Calculated properties

With PBEsol, we obtain for a neutral Sn vacancy in SnGeSSe (R3m) (28-atom cell) (remark: doubtful: it relaxed to a cell whose proportions differ from the given one's by over 8%) a calculated E_gap (HOMO-LUMO) of 0.000 eV.
With r2SCAN, we obtain for CuBiOTe (P4/nmm) (remark: doubtful: the gap is so narrow that the bands may be crossed or inverted) a calculated minimum direct energy gap of 0.336 eV.
With LDA, we obtain for a (10-10) slab of Al5W (P6322, #182) (12.8 Å thick layer) (remark: doubtful: it includes the strain energy of another functional's geometry) a specific surface energy of 2.25 J/m^2.
Calculations on VMo2TiTe8 (Pm, #6) with PBE+D3(BJ) yield a mean layer spacing of 12.98 angstrom.
With HSE06@PBE, we obtain for the (100) surface of α-cristobalite SiO2 (P43212) (12.6 Å film) an EA of 3.79 eV. In experiments on SiO2 (phase not stated), the electron affinity is 0.9 eV.
Calculations on V_{Ni}^0 in L12 Ni3Pt (Pm-3m, #221) (in the nickel-rich limit, using a cell of 32 atoms) with r2SCAN (remark: doubtful: it includes the strain energy of another functional's geometry) yield a formation energy of 1.44 eV.
Calculations on Br substituting for Cl (site 2 of 2) in Mg4AsCl5 (P31m) (1 in 15) with PBEsol yield a calculated widest DOS gap near the Fermi level EF of 2.415 eV and a calculated E_gap (HOMO-LUMO) of 2.415 eV.
With PBEsol, we obtain for a slab model of the (110) surface of CdMg (thickness ~8 Å, Pb replacing the outermost Cd atoms) a near-Fermi-level density of states (DOS, window half-width ≈ 0.2 eV) of 0.335 states/eV per atom.